Task: estimate the optB88-vdW result for Pb2SSe (Amm2).
Answer: cell volume per atom 29.3 Å³ per atom

Task: estimate the PBEsol result for CeLaFe2Si2 (P4mm).
Answer: ΔEf -0.64 eV per atom

Q: What does TPSS give for Ta2Nb3As5 (C2/m) (remark: doubtful: it includes the strain energy of another functional's geometry)?
A: The ΔEf is -0.26 eV per atom.

Task: estimate the SevenNet-l3i5 (machine-learned potential) result for Ge7Si5 (P3m1, no. 156).
Answer: bulk modulus K 69 GPa

Q: What does PBEsol give for spinel cadmium aluminate (remark: without LO-TO splitting)?
A: The highest phonon wavenumber at q = 0 (without LO–TO splitting) is 764 cm⁻¹.

Q: What does rev-vdW-DF2 give for WReTe4 (P-6m2, no. 187)?
A: The density of electronic states g(E) within roughly 0.2 eV on either side of the Fermi level is 0.587 states/eV per atom.

Q: What does r2SCAN give for Hf2TiNbN4 (Imma, no. 74) (Imma site ordering, fraction of unlike pairs = 46%)?
A: The cell volume per atom is 10.9 Å³ per atom.

Q: What does LDA give for ReO3-type aluminum fluoride ((001) biaxial strain, ε = +2%)?
A: The CBM effective mass is 0.55 m_e.

Task: estimate the PBE result for NbW6 (Fmmm, no. 69) (+0.5% [001] uniaxial strain).
Answer: cell volume per atom 16.4 Å³ per atom

Q: What does WC give for RuSi2 (Fm-3m, no. 225)?
A: The total density of states (TDOS) at EF is 0.858 states/eV per atom.

Task: estimate the PET-OMAD-S (machine-learned potential) result for Y3TlZnP4 (P-43m) (+1.6% biaxial strain in the (001) plane, other dimensions held).
Answer: strain-induced change in total energy 4.332 meV per atom and average of the two in-plane principal stresses (tension taken as positive) 1.435 GPa

Q: What does rev-vdW-DF2 give for 2H-zinc sulfide (+2.25% [0001] uniaxial strain)?
A: The axial stress under uniaxial loading (tensile positive) is 2.384 GPa.